Simulation summary

SrAu2GaAl intermetallic (I-4m2) / OFR2 / electronic density of states near the Fermi level (within about 0.2 eV): 0.480 states/eV per atom
Si2C3 (Imm2) / r²SCAN / electronic density of states near the Fermi level (within about 0.2 eV): 0.126 states/eV per atom
Ca4Ni4Al intermetallic (C2/m), +0.75% equibiaxial strain in (010) / PBEsol / electronic density of states near the Fermi level (within about 0.2 eV): 0.523 states/eV per atom / E_strain: 0.729 meV atom⁻¹ / mean in-plane stress σ_∥ (positive = tensile): 0.759 GPa
Au5Al3 (Cmmm) / r²SCAN / electronic density of states near the Fermi level (within about 0.2 eV): 0.211 states/eV per atom
Ti5WFe4 intermetallic (P4/mmm), under 4 GPa pressure / r²SCAN+SOC / electronic density of states near the Fermi level (within about 0.2 eV): 0.389 states/eV per atom
Mn7Ga intermetallic (I4/mmm) / AM05+SOC / electronic density of states near the Fermi level (within about 0.2 eV): 1.392 states/eV per atom / maximum site-projected spin moment: 2.338 μ_B / maximum absolute local orbital moment: 0.006 μ_B
iron thallium selenide (Fe2TlSe2) (I4/mmm) / revTPSS / electronic density of states near the Fermi level (within about 0.2 eV): 0.401 states/eV per atom / spin polarisation of the electronic states near the Fermi level: 38.28 % / maximum site-projected spin moment: 2.696 μ_B
Mn2Ir4InAl intermetallic (P4/mmm) / TASK / electronic density of states near the Fermi level (within about 0.2 eV): 0.435 states/eV per atom / spin polarisation of the electronic states near the Fermi level: 66.81 % / maximum site-projected spin moment: 4.167 μ_B
PdNiIn2Bi intermetallic (P3m1), +2.25% equibiaxial strain in (10-10) / PBEsol / electronic density of states near the Fermi level (within about 0.2 eV): 0.476 states/eV per atom / mean in-plane stress σ_∥ (positive = tensile): 1.955 GPa
TaNb4VC3 (Cm) / PBEsol / electronic density of states near the Fermi level (within about 0.2 eV): 0.419 states/eV per atom
Co3Ag2Cu2 (Cm), at 5 GPa / r²SCAN / electronic density of states near the Fermi level (within about 0.2 eV): 0.529 states/eV per atom / spin polarisation of the electronic states near the Fermi level: -53.05 % / maximum site-projected spin moment: 2.009 μ_B
CrFe2Ni5 intermetallic (I4/mmm), -3% (001) biaxial strain, out-of-plane dimension fixed / optB86b-vdW (remark: doubtful) / electronic density of states near the Fermi level (within about 0.2 eV): 0.968 states/eV per atom / spin polarisation of the electronic states near the Fermi level: -60.21 % / maximum site-projected spin moment: 2.301 μ_B
Sc3Pt (Cmcm) / rMS-RPBEl / electronic density of states near the Fermi level (within about 0.2 eV): 1.343 states/eV per atom
FePd4In5 intermetallic (P4/mmm) / r²SCAN / electronic density of states near the Fermi level (within about 0.2 eV): 0.382 states/eV per atom / spin polarisation of the electronic states near the Fermi level: -24.84 % / maximum site-projected spin moment: 2.452 μ_B
calcium hafnium zirconium antimonide (Ca2HfZrSb4) (P2/m) / LDA / electronic density of states near the Fermi level (within about 0.2 eV): 0.217 states/eV per atom
ZrNbGa (I4/mmm) / PBEsol / electronic density of states near the Fermi level (within about 0.2 eV): 0.808 states/eV per atom
purple plague (gold dialuminide), +2% equibiaxial strain in (111) / LDA / electronic density of states near the Fermi level (within about 0.2 eV): 0.308 states/eV per atom / Fermi velocity averaged over the Fermi surface: 10.49 10⁵ m/s / E_strain: 8.086 meV atom⁻¹ / mean in-plane stress σ_∥ (positive = tensile): 3.929 GPa
DyCuPb intermetallic (P6_3mc) / HSE06 / electronic density of states near the Fermi level (within about 0.2 eV): 0.114 states/eV per atom / spin polarisation of the electronic states near the Fermi level: 41.31 % / maximum site-projected spin moment: 5.053 μ_B
strontium platinum tin germanide (SrPtSn2Ge) (I4mm), lattice fixed to that of SrNiSn2Ge / optB88-vdW / electronic density of states near the Fermi level (within about 0.2 eV): 0.265 states/eV per atom
Pt3Ag2Cu2 (I4mm) / vdW-DF3-opt2 / electronic density of states near the Fermi level (within about 0.2 eV): 0.654 states/eV per atom
molybdenum(IV) selenide (P2_1/m), -3.6% (001) biaxial strain, out-of-plane dimension fixed / HSE06+D3(BJ) / electronic density of states near the Fermi level (within about 0.2 eV): 0.109 states/eV per atom
Ta2CoAg intermetallic (Pmm2), lattice fixed to that of Mo2CoAg / PBEsol / electronic density of states near the Fermi level (within about 0.2 eV): 0.934 states/eV per atom / Fermi velocity averaged over the Fermi surface: 2.937 10⁵ m/s
NpRh2Ge2 (I4/mmm), +4.5% uniaxial strain along [001], other dimensions held / PBEsol / electronic density of states near the Fermi level (within about 0.2 eV): 1.764 states/eV per atom / spin polarisation of the electronic states near the Fermi level: 73.37 % / maximum site-projected spin moment: 3.721 μ_B / E_strain: 22.52 meV atom⁻¹ / uniaxial stress (+ tensile, − compressive): 8.789 GPa
PtRu8 (I4/mmm), on the lattice of PtNi8 / LDA / electronic density of states near the Fermi level (within about 0.2 eV): 0.786 states/eV per atom